## the gas-phase dissociative ionization e⁻ + Bi(vinyl)3 → Bi(vinyl)2 + C2H3⁺ + 2 e⁻
CCSD(T)//ωB97X-D3(BJ) results
remark: not checked against measurements
0 K thermochemical threshold energy: 11.03 eV

## Al⁺ + F⁻ ion-pair channel in gas-phase electron–AlF collisions
PBE0-D3(BJ)//ωB97X-D3(BJ) results
remark: not checked against measurements
0 K thermochemical threshold energy: 9.57 eV